Simulation summary

- CH3CHO adsorbed on Ir(111): rev-vdW-DF2 shortest bond from adsorbate C to surface Ir 2.11 Å, shortest bond from adsorbate O to surface Ir 2.16 Å, C-H bond length within the adsorbate 1.10 Å, C-C bond length within the adsorbate 1.51 Å, C-O bond length within the adsorbate 1.43 Å
- cyclo-C(CHCH2)CHCHCHCH_ads at the Al/Ir-terminated IrAl(110) surface: rev-vdW-DF2 shortest bond from adsorbate C to surface Ir 2.21 Å, shortest bond from adsorbate C to surface Al 2.34 Å, longest C-C bond length within the adsorbate 1.51 Å